Calculated properties

According to ωB97X-D3(BJ), gaseous WOF4(AsH3) (name: (arsine)tetrafluorooxotungsten) has a F-W-F bond angle (min.) of 88 °, a θ_max(F–W–F) of 157 ° and a F–W–O valence angle of 101 °.